Relaxed structures from a DFT study of C on Si's site at the Si core of the Frank partial of vacancy type in SiC (P63mc)

They can include metastable forms and reference structures, such as a clean host or a free molecule. Learned potentials proposed many of the starting structures, and made any amorphous part.

The defect in the perfect supercell (C385Si383, charge +2), relaxed in r2SCAN:
768
Lattice="15.992 -20.1532 0 15.992 20.1532 0 0 0 12.3107" pbc="T T T"
C 15.993 -20.146 0.003
C 15.993 -18.472 0
Si 17.75 -17.684 0.002
C 17.753 -15.775 0
Si 15.992 -15.127 -0.001
C 10.663 -13.23 0
C 15.992 -13.238 0
C 21.322 -13.229 0.001
Si 14.217 -12.603 -0.001
Si 19.544 -12.601 -0.001
C 8.885 -10.703 0
C 14.216 -10.708 0
C 19.546 -10.706 0
Si 10.663 -10.08 0.001
Si 15.993 -10.082 0.001
Si 21.323 -10.079 0.001
C 10.661 -8.191 0
C 15.992 -8.193 0
C 21.323 -8.191 0
Si 7.106 -7.556 0.001
Si 12.438 -7.56 0.001
Si 17.769 -7.56 0.001
Si 23.101 -7.558 0.001
C 7.103 -5.662 0
C 12.437 -5.665 0
C 17.769 -5.666 0
C 23.101 -5.664 0
Si 5.326 -5.035 -0.001
Si 10.659 -5.04 -0.001
Si 15.991 -5.041 -0.001
Si 21.324 -5.04 -0.001
C 10.659 -3.151 0
C 15.992 -3.152 0
C 21.325 -3.152 0
C 26.66 -3.15 0
C 5.325 -3.148 0
Si 3.549 -2.511 -0.001
Si 8.88 -2.519 -0.001
Si 14.214 -2.521 -0.001
Si 19.548 -2.52 -0.001
Si 24.883 -2.519 -0.001
C 3.553 -0.62 0.001
C 8.88 -0.625 0.001
C 14.214 -0.626 0
C 19.549 -0.626 0
C 24.889 -0.625 0
C 30.41 -0.556 0
Si 5.327 0.002 0.002
Si 10.658 -0.001 0.002
Si 15.992 -0.002 0.001
Si 21.327 -0.001 0.001
Si 26.67 0 0.001
C 5.329 1.888 0
C 10.659 1.887 0
C 15.992 1.886 0
C 21.325 1.887 0
C 26.658 1.887 0
Si 7.106 2.519 0.001
Si 12.437 2.519 0.001
Si 17.77 2.518 0.001
Si 23.103 2.519 0.001
Si 28.434 2.515 0.001
C 7.106 4.413 0
C 12.437 4.413 0
C 17.769 4.413 0
C 23.101 4.413 -0.001
C 28.43 4.407 0
Si 5.328 5.036 -0.001
Si 10.66 5.038 -0.001
Si 15.992 5.037 -0.001
C 10.661 6.926 0
C 15.992 6.926 0
C 21.323 6.926 0
Si 8.884 7.558 0
Si 14.215 7.558 -0.001
Si 19.546 7.558 -0.001
Si 24.878 7.556 -0.001
C 8.885 9.452 0.001
C 14.216 9.452 0
C 19.546 9.452 0
Si 10.663 10.077 0.001
Si 15.992 10.078 0.001
Si 21.322 10.078 0.001
C 10.663 11.966 0
C 15.992 11.966 0
C 21.32 11.967 0
Si 12.441 12.6 0.001
Si 17.77 12.597 0.001
C 12.442 14.495 0
C 17.768 14.49 0
C 15.993 16.982 0
Si 14.259 17.668 -0.001
C 0.787 -0.556 1.367
Si 15.115 -17.685 1.524
C 15.113 -15.775 1.525
Si 13.333 -15.131 1.534
Si 18.651 -15.13 1.535
C 13.331 -13.239 1.538
C 18.655 -13.239 1.536
Si 11.553 -12.602 1.538
Si 16.88 -12.603 1.537
C 11.551 -10.706 1.539
C 16.881 -10.708 1.539
C 22.212 -10.703 1.539
Si 7.996 -10.077 1.54
Si 13.328 -10.081 1.54
Si 18.657 -10.081 1.54
C 7.995 -8.189 1.538
C 13.326 -8.192 1.539
C 18.657 -8.192 1.539
C 23.989 -8.189 1.539
Si 9.772 -7.558 1.539
Si 15.104 -7.56 1.54
Si 20.435 -7.559 1.54
Si 25.767 -7.556 1.54
C 9.77 -5.664 1.538
C 15.103 -5.666 1.539
C 20.435 -5.665 1.539
C 25.768 -5.662 1.538
Si 7.992 -5.038 1.537
Si 13.325 -5.04 1.538
Si 18.658 -5.041 1.538
Si 23.99 -5.039 1.537
C 7.992 -3.15 1.539
C 13.325 -3.152 1.539
C 18.659 -3.152 1.539
C 23.993 -3.151 1.538
C 2.65 -3.133 1.534
C 29.333 -3.132 1.529
Si 6.214 -2.518 1.538
Si 11.547 -2.52 1.538
Si 16.881 -2.521 1.538
Si 22.215 -2.52 1.538
Si 27.555 -2.516 1.532
C 6.212 -0.624 1.539
C 11.547 -0.626 1.54
C 16.882 -0.626 1.539
C 22.218 -0.626 1.538
C 27.582 -0.624 1.521
Si 2.624 0.008 1.504
Si 7.991 -0.001 1.541
Si 13.325 -0.002 1.54
Si 18.66 -0.002 1.54
Si 23.997 -0.001 1.538
Si 29.374 0.008 1.524
C 2.664 1.887 1.539
C 7.993 1.887 1.539
C 13.325 1.887 1.539
C 18.659 1.887 1.539
C 23.992 1.887 1.538
C 29.322 1.886 1.539
Si 4.439 2.518 1.538
Si 9.771 2.519 1.54
Si 15.103 2.518 1.54
Si 20.436 2.519 1.539
Si 25.769 2.519 1.539
C 4.439 4.41 1.538
C 9.771 4.413 1.539
C 15.103 4.413 1.539
C 20.435 4.413 1.538
C 25.767 4.412 1.538
Si 7.994 5.037 1.538
Si 13.326 5.038 1.538
Si 18.657 5.037 1.538
Si 23.989 5.037 1.537
C 7.996 6.925 1.539
C 13.327 6.926 1.539
C 18.658 6.926 1.539
C 23.989 6.925 1.538
Si 6.218 7.556 1.538
Si 11.55 7.558 1.538
Si 16.88 7.558 1.538
Si 22.212 7.558 1.538
C 11.55 9.452 1.539
C 16.881 9.452 1.539
C 22.211 9.452 1.539
Si 7.997 10.076 1.54
Si 13.327 10.078 1.54
Si 18.658 10.077 1.54
C 13.328 11.966 1.538
C 18.656 11.966 1.539
Si 15.104 12.598 1.54
Si 20.432 12.6 1.54
C 15.105 14.491 1.539
C 20.428 14.497 1.538
Si 13.333 15.126 1.532
Si 18.649 15.126 1.536
Si 16.859 17.668 1.502
Si 31.973 0.008 3.032
C 15.992 -18.267 3.079
Si 17.769 -17.638 3.079
C 17.77 -15.746 3.079
Si 15.992 -15.131 3.071
C 10.663 -13.23 3.077
C 15.991 -13.239 3.075
C 21.322 -13.229 3.078
Si 14.216 -12.602 3.076
Si 19.544 -12.602 3.075
C 8.885 -10.702 3.078
C 14.216 -10.707 3.078
C 19.545 -10.706 3.077
Si 10.662 -10.079 3.078
Si 15.992 -10.081 3.078
Si 21.323 -10.079 3.079
C 10.661 -8.191 3.077
C 15.992 -8.193 3.078
C 21.323 -8.191 3.078
Si 7.106 -7.556 3.078
Si 12.438 -7.559 3.078
Si 17.769 -7.56 3.079
Si 23.101 -7.558 3.079
C 7.103 -5.662 3.077
C 12.437 -5.665 3.077
C 17.769 -5.666 3.078
C 23.102 -5.663 3.077
Si 5.325 -5.036 3.076
Si 10.659 -5.04 3.076
Si 15.991 -5.041 3.077
Si 21.324 -5.04 3.076
Si 26.657 -5.035 3.074
C 10.658 -3.151 3.078
C 15.992 -3.152 3.078
C 21.326 -3.151 3.077
C 5.321 -3.147 3.076
C 26.662 -3.147 3.073
Si 3.54 -2.515 3.072
Si 8.88 -2.519 3.077
Si 14.214 -2.521 3.077
Si 19.548 -2.52 3.077
Si 24.884 -2.518 3.074
C 3.515 -0.623 3.058
C 8.879 -0.625 3.079
C 14.214 -0.626 3.079
C 19.549 -0.626 3.078
C 24.893 -0.625 3.072
C 30.208 -0.62 3.081
Si 5.31 0 3.069
Si 10.658 -0.001 3.079
Si 15.993 -0.002 3.079
Si 21.328 -0.001 3.078
Si 26.676 -0.001 3.07
C 5.324 1.886 3.076
C 10.659 1.887 3.078
C 15.992 1.886 3.078
C 21.326 1.887 3.077
C 26.66 1.886 3.075
Si 7.103 2.518 3.078
Si 12.437 2.519 3.079
Si 17.77 2.518 3.079
Si 23.103 2.518 3.078
Si 28.436 2.517 3.078
C 7.105 4.412 3.077
C 12.437 4.413 3.078
C 17.769 4.413 3.077
C 23.101 4.412 3.077
C 28.434 4.41 3.076
Si 5.328 5.037 3.076
Si 10.66 5.038 3.077
Si 15.992 5.038 3.077
Si 21.324 5.037 3.076
Si 26.656 5.036 3.075
C 10.661 6.926 3.078
C 15.992 6.926 3.078
C 21.323 6.926 3.077
Si 8.884 7.558 3.077
Si 14.215 7.558 3.077
Si 19.546 7.558 3.077
Si 24.877 7.557 3.076
C 8.885 9.452 3.078
C 14.216 9.453 3.078
C 19.546 9.452 3.078
Si 10.663 10.078 3.079
Si 15.993 10.078 3.079
Si 21.323 10.077 3.078
C 10.664 11.967 3.077
C 15.992 11.966 3.078
C 21.321 11.966 3.077
Si 12.441 12.601 3.077
Si 17.769 12.6 3.078
C 12.443 14.498 3.074
C 17.768 14.495 3.076
Si 15.995 15.127 3.07
C 15.996 17.022 3.065
Si 14.217 17.643 3.076
Si 15.105 -17.637 4.617
C 15.105 -15.744 4.615
Si 13.328 -15.118 4.614
Si 18.656 -15.118 4.616
C 13.327 -13.23 4.616
C 18.657 -13.231 4.616
Si 11.55 -12.598 4.615
Si 16.879 -12.602 4.614
C 11.55 -10.704 4.617
C 16.88 -10.707 4.616
C 22.211 -10.702 4.617
Si 7.996 -10.077 4.617
Si 13.327 -10.08 4.617
Si 18.657 -10.081 4.617
C 7.995 -8.189 4.616
C 13.326 -8.192 4.616
C 18.658 -8.192 4.616
C 23.99 -8.188 4.616
Si 9.772 -7.558 4.617
Si 15.104 -7.56 4.617
Si 20.435 -7.559 4.617
Si 25.767 -7.555 4.617
C 9.77 -5.664 4.616
C 15.103 -5.666 4.616
C 20.436 -5.664 4.616
C 25.769 -5.661 4.615
Si 7.992 -5.038 4.615
Si 13.325 -5.04 4.615
Si 18.658 -5.04 4.615
Si 23.991 -5.038 4.615
C 13.325 -3.152 4.617
C 18.659 -3.152 4.617
C 2.663 -3.15 4.616
C 7.99 -3.15 4.616
C 23.994 -3.15 4.615
C 29.323 -3.147 4.615
Si 6.21 -2.518 4.614
Si 11.546 -2.52 4.616
Si 16.881 -2.521 4.616
Si 22.216 -2.519 4.615
Si 27.546 -2.517 4.614
C 0.884 -0.623 4.59
C 6.201 -0.624 4.612
C 11.546 -0.626 4.618
C 16.882 -0.626 4.617
C 22.219 -0.626 4.615
C 27.548 -0.624 4.616
Si 2.657 0.001 4.612
Si 7.985 -0.001 4.616
Si 13.325 -0.002 4.618
Si 18.661 -0.002 4.618
Si 23.998 -0.001 4.614
Si 29.323 0.002 4.618
C 2.663 1.887 4.617
C 7.991 1.887 4.616
C 13.325 1.887 4.617
C 18.659 1.887 4.616
C 23.993 1.886 4.615
C 29.321 1.888 4.617
Si 4.44 2.519 4.617
Si 9.77 2.518 4.617
Si 15.103 2.518 4.617
Si 20.437 2.518 4.617
Si 25.77 2.517 4.616
C 4.441 4.412 4.617
C 9.771 4.413 4.616
C 15.103 4.413 4.616
C 20.435 4.413 4.616
C 25.768 4.411 4.615
Si 7.994 5.037 4.615
Si 13.325 5.038 4.616
Si 18.658 5.037 4.615
Si 23.99 5.037 4.615
C 7.995 6.925 4.617
C 13.327 6.926 4.617
C 18.658 6.926 4.617
C 23.989 6.925 4.616
Si 6.218 7.557 4.616
Si 11.55 7.559 4.616
Si 16.88 7.558 4.616
Si 22.212 7.557 4.615
C 11.551 9.453 4.617
C 16.88 9.453 4.617
C 22.211 9.452 4.616
Si 7.997 10.076 4.618
Si 13.328 10.079 4.617
Si 18.657 10.078 4.617
C 13.328 11.969 4.616
C 18.657 11.966 4.616
Si 15.106 12.602 4.616
Si 20.434 12.597 4.617
C 15.108 14.499 4.613
C 20.432 14.491 4.616
Si 13.33 15.119 4.614
Si 18.656 15.117 4.615
Si 16.88 17.639 4.609
C 15.993 -18.267 6.155
Si 17.769 -17.635 6.157
C 17.769 -15.742 6.155
Si 15.992 -15.118 6.154
C 10.662 -13.229 6.155
C 15.991 -13.231 6.155
C 21.322 -13.228 6.156
Si 14.215 -12.599 6.154
Si 19.544 -12.598 6.155
C 8.884 -10.702 6.155
C 14.215 -10.705 6.156
C 19.546 -10.704 6.156
Si 10.662 -10.078 6.156
Si 15.992 -10.081 6.157
Si 21.323 -10.078 6.157
C 10.66 -8.19 6.155
C 15.992 -8.193 6.155
C 21.324 -8.19 6.155
Si 7.107 -7.557 6.156
Si 12.438 -7.559 6.156
Si 17.77 -7.56 6.156
Si 23.101 -7.557 6.156
C 7.105 -5.663 6.155
C 12.436 -5.665 6.155
C 17.769 -5.666 6.155
C 23.103 -5.662 6.155
Si 5.328 -5.038 6.154
Si 10.658 -5.039 6.154
Si 15.992 -5.041 6.154
Si 21.325 -5.039 6.154
Si 26.657 -5.037 6.154
C 5.325 -3.15 6.156
C 10.657 -3.151 6.156
C 15.992 -3.152 6.155
C 21.327 -3.151 6.155
C 26.659 -3.149 6.155
Si 3.548 -2.518 6.155
Si 8.878 -2.519 6.155
Si 14.214 -2.521 6.155
Si 19.549 -2.52 6.154
Si 24.881 -2.519 6.154
C 3.542 -0.624 6.156
C 8.873 -0.625 6.156
C 14.214 -0.626 6.156
C 19.551 -0.626 6.156
C 24.883 -0.625 6.155
C 30.209 -0.623 6.155
Si -0.001 0 6.157
Si 5.32 0 6.157
Si 10.655 -0.001 6.157
Si 15.993 -0.002 6.157
Si 21.33 -0.001 6.156
Si 26.659 0 6.156
C 5.326 1.887 6.156
C 10.657 1.887 6.156
C 15.992 1.887 6.155
C 21.326 1.886 6.155
C 26.657 1.887 6.155
Si 7.104 2.519 6.157
Si 12.436 2.518 6.156
Si 17.77 2.518 6.156
Si 23.104 2.518 6.156
Si 28.433 2.52 6.156
C 7.106 4.413 6.155
C 12.437 4.413 6.155
C 17.769 4.413 6.155
C 23.102 4.412 6.155
C 28.432 4.412 6.155
Si 5.329 5.037 6.155
Si 10.659 5.038 6.154
Si 15.992 5.038 6.154
Si 21.324 5.037 6.154
Si 26.655 5.037 6.154
C 10.661 6.926 6.156
C 15.992 6.926 6.155
C 21.324 6.926 6.155
Si 8.884 7.558 6.155
Si 14.215 7.559 6.155
Si 19.546 7.558 6.154
Si 24.877 7.557 6.154
C 8.885 9.452 6.156
C 14.215 9.454 6.156
C 19.546 9.452 6.155
Si 10.662 10.078 6.157
Si 15.992 10.079 6.157
Si 21.323 10.077 6.156
C 10.663 11.966 6.155
C 15.992 11.969 6.155
C 21.322 11.965 6.155
Si 12.441 12.6 6.156
Si 17.769 12.598 6.156
C 12.442 14.494 6.155
C 17.769 14.492 6.155
Si 15.994 15.121 6.154
C 15.995 17.01 6.155
Si 14.218 17.637 6.154
Si 15.105 -17.637 7.696
C 15.105 -15.744 7.695
Si 13.328 -15.118 7.693
Si 18.656 -15.118 7.693
C 13.327 -13.23 7.694
C 18.657 -13.231 7.695
Si 11.55 -12.598 7.693
Si 16.879 -12.602 7.695
C 11.55 -10.704 7.694
C 16.88 -10.707 7.695
C 22.211 -10.702 7.695
Si 7.996 -10.077 7.695
Si 13.327 -10.08 7.696
Si 18.657 -10.081 7.696
C 7.995 -8.189 7.694
C 13.326 -8.192 7.694
C 18.658 -8.192 7.695
C 23.99 -8.188 7.694
Si 9.772 -7.558 7.695
Si 15.104 -7.56 7.695
Si 20.435 -7.559 7.695
Si 25.767 -7.555 7.695
C 9.77 -5.664 7.694
C 15.103 -5.666 7.694
C 20.436 -5.665 7.694
C 25.769 -5.661 7.695
Si 7.992 -5.038 7.693
Si 13.325 -5.04 7.693
Si 18.658 -5.04 7.693
Si 23.991 -5.038 7.694
C 13.325 -3.152 7.694
C 18.659 -3.152 7.694
C 2.663 -3.15 7.695
C 7.99 -3.15 7.695
C 23.994 -3.15 7.696
C 29.323 -3.147 7.695
Si 6.21 -2.518 7.695
Si 11.546 -2.52 7.693
Si 16.881 -2.521 7.693
Si 22.216 -2.519 7.694
Si 27.546 -2.517 7.694
C 0.884 -0.623 7.722
C 6.202 -0.624 7.7
C 11.546 -0.626 7.694
C 16.882 -0.626 7.694
C 22.22 -0.625 7.696
C 27.548 -0.624 7.695
Si 2.657 0.001 7.702
Si 7.985 -0.001 7.698
Si 13.325 -0.002 7.695
Si 18.661 -0.002 7.695
Si 23.999 -0.001 7.698
Si 29.323 0.002 7.695
C 2.663 1.887 7.695
C 7.991 1.887 7.695
C 13.325 1.887 7.694
C 18.659 1.887 7.694
C 23.993 1.886 7.695
C 29.321 1.888 7.693
Si 4.439 2.519 7.696
Si 9.769 2.518 7.696
Si 15.103 2.518 7.695
Si 20.437 2.518 7.695
Si 25.77 2.517 7.696
C 4.441 4.412 7.694
C 9.771 4.413 7.694
C 15.103 4.413 7.694
C 20.435 4.413 7.693
C 25.768 4.412 7.694
Si 7.993 5.037 7.694
Si 13.325 5.038 7.693
Si 18.658 5.037 7.693
Si 23.99 5.037 7.693
C 7.995 6.925 7.695
C 13.327 6.926 7.694
C 18.658 6.926 7.694
C 23.989 6.925 7.694
Si 6.218 7.557 7.694
Si 11.55 7.559 7.693
Si 16.88 7.558 7.693
Si 22.212 7.557 7.693
C 11.551 9.453 7.695
C 16.881 9.453 7.694
C 22.211 9.452 7.695
Si 7.997 10.077 7.696
Si 13.328 10.079 7.696
Si 18.658 10.078 7.695
C 13.328 11.969 7.695
C 18.657 11.966 7.695
Si 15.106 12.602 7.696
Si 20.434 12.597 7.695
C 15.108 14.499 7.697
C 20.432 14.491 7.694
Si 13.33 15.119 7.694
Si 18.656 15.117 7.693
Si 16.88 17.639 7.7
C 15.992 -18.267 9.232
Si 17.768 -17.638 9.235
C 17.77 -15.747 9.232
Si 15.992 -15.131 9.238
C 10.663 -13.23 9.233
C 15.991 -13.239 9.236
C 21.322 -13.229 9.234
Si 14.216 -12.602 9.233
Si 19.544 -12.602 9.235
C 8.885 -10.702 9.233
C 14.216 -10.707 9.234
C 19.545 -10.706 9.235
Si 10.662 -10.079 9.234
Si 15.992 -10.081 9.235
Si 21.323 -10.079 9.235
C 10.661 -8.191 9.233
C 15.992 -8.193 9.233
C 21.323 -8.191 9.233
Si 7.106 -7.556 9.234
Si 12.438 -7.559 9.234
Si 17.769 -7.56 9.234
Si 23.101 -7.558 9.234
C 7.104 -5.662 9.233
C 12.437 -5.665 9.233
C 17.769 -5.666 9.233
C 23.102 -5.663 9.233
Si 5.326 -5.036 9.232
Si 10.659 -5.04 9.232
Si 15.991 -5.041 9.232
Si 21.324 -5.04 9.232
Si 26.658 -5.035 9.234
C 10.658 -3.151 9.233
C 15.992 -3.152 9.233
C 21.326 -3.151 9.233
C 5.321 -3.147 9.235
C 26.662 -3.147 9.237
Si 3.541 -2.516 9.237
Si 8.88 -2.519 9.232
Si 14.214 -2.521 9.232
Si 19.548 -2.52 9.232
Si 24.884 -2.518 9.235
C 8.879 -0.625 9.233
C 14.214 -0.626 9.233
C 19.55 -0.626 9.233
C 24.893 -0.625 9.239
C 30.208 -0.62 9.23
Si 5.309 -0.001 9.245
Si 10.658 -0.001 9.234
Si 15.993 -0.002 9.234
Si 21.328 -0.001 9.235
Si 26.676 0 9.243
C 5.324 1.886 9.235
C 10.659 1.887 9.233
C 15.992 1.886 9.233
C 21.326 1.887 9.233
C 26.66 1.886 9.235
Si 7.103 2.518 9.235
Si 12.437 2.519 9.234
Si 17.77 2.518 9.234
Si 23.103 2.518 9.234
Si 28.436 2.517 9.234
C 7.105 4.412 9.234
C 12.437 4.413 9.233
C 17.769 4.413 9.232
C 23.101 4.412 9.232
C 28.434 4.41 9.234
Si 5.328 5.036 9.233
Si 10.66 5.038 9.232
Si 15.992 5.038 9.232
Si 21.324 5.037 9.232
Si 26.656 5.036 9.232
C 10.661 6.926 9.233
C 15.992 6.926 9.233
C 21.323 6.926 9.233
Si 8.884 7.558 9.232
Si 14.215 7.558 9.232
Si 19.546 7.558 9.232
Si 24.878 7.557 9.232
C 8.885 9.452 9.233
C 14.216 9.453 9.233
C 19.546 9.452 9.233
Si 10.663 10.078 9.234
Si 15.993 10.078 9.234
Si 21.323 10.077 9.235
C 10.664 11.967 9.233
C 15.992 11.966 9.233
C 21.321 11.966 9.234
Si 12.441 12.601 9.236
Si 17.769 12.6 9.235
C 12.443 14.498 9.236
C 17.768 14.495 9.234
Si 15.995 15.127 9.238
C 15.996 17.022 9.246
Si 14.218 17.643 9.233
C 3.516 -0.623 9.254
Si 31.973 0.007 9.282
Si 15.115 -17.686 10.789
C 15.113 -15.775 10.786
Si 13.334 -15.131 10.774
Si 18.651 -15.13 10.774
C 13.331 -13.239 10.772
C 18.655 -13.239 10.775
Si 11.553 -12.602 10.771
Si 16.88 -12.604 10.772
C 11.551 -10.706 10.772
C 16.881 -10.708 10.772
C 22.212 -10.703 10.773
Si 7.996 -10.077 10.773
Si 13.328 -10.081 10.773
Si 18.657 -10.081 10.774
C 7.995 -8.189 10.772
C 13.326 -8.192 10.772
C 18.657 -8.192 10.772
C 23.989 -8.189 10.772
Si 9.772 -7.558 10.773
Si 15.104 -7.56 10.773
Si 20.435 -7.559 10.773
Si 25.767 -7.556 10.773
C 9.77 -5.664 10.772
C 15.103 -5.666 10.772
C 20.435 -5.665 10.771
C 25.768 -5.662 10.772
Si 7.992 -5.038 10.771
Si 13.325 -5.04 10.771
Si 18.658 -5.041 10.771
Si 23.99 -5.039 10.771
C 7.992 -3.15 10.772
C 13.325 -3.152 10.772
C 18.659 -3.152 10.772
C 23.993 -3.151 10.772
C 2.65 -3.133 10.777
C 29.333 -3.132 10.782
Si 6.214 -2.518 10.771
Si 11.547 -2.52 10.771
Si 16.881 -2.521 10.771
Si 22.215 -2.52 10.771
Si 27.555 -2.516 10.777
C 6.212 -0.624 10.773
C 11.547 -0.626 10.772
C 16.882 -0.626 10.772
C 22.218 -0.626 10.773
C 27.583 -0.624 10.79
Si 2.624 0.007 10.809
Si 7.991 -0.001 10.773
Si 13.325 -0.002 10.773
Si 18.66 -0.002 10.773
Si 23.997 -0.001 10.774
Si 29.375 0.008 10.789
C 2.664 1.886 10.773
C 7.993 1.887 10.772
C 13.325 1.887 10.772
C 18.659 1.887 10.772
C 23.992 1.887 10.772
C 29.322 1.886 10.771
Si 4.439 2.518 10.775
Si 9.771 2.519 10.773
Si 15.103 2.518 10.773
Si 20.436 2.518 10.773
Si 25.769 2.519 10.773
C 4.439 4.41 10.773
C 9.771 4.413 10.772
C 15.103 4.413 10.771
C 20.435 4.413 10.771
C 25.767 4.412 10.771
Si 7.994 5.037 10.771
Si 13.326 5.038 10.771
Si 18.657 5.037 10.77
Si 23.989 5.037 10.77
C 7.996 6.925 10.772
C 13.327 6.926 10.772
C 18.658 6.926 10.772
C 23.989 6.925 10.772
Si 6.219 7.556 10.771
Si 11.55 7.558 10.771
Si 16.88 7.558 10.771
Si 22.212 7.558 10.771
C 11.55 9.452 10.772
C 16.881 9.452 10.772
C 22.211 9.452 10.772
Si 7.997 10.076 10.773
Si 13.327 10.078 10.773
Si 18.657 10.077 10.773
C 13.328 11.966 10.772
C 18.656 11.966 10.771
Si 15.104 12.598 10.772
Si 20.432 12.6 10.773
C 15.105 14.491 10.771
C 20.428 14.496 10.772
Si 13.333 15.126 10.776
Si 18.649 15.125 10.772
Si 16.859 17.668 10.806
C 0.788 -0.557 10.944
Si 26.656 -5.037 12.309
Si 21.323 5.037 12.309
Si 26.655 5.035 12.309
Si 15.992 15.107 12.309
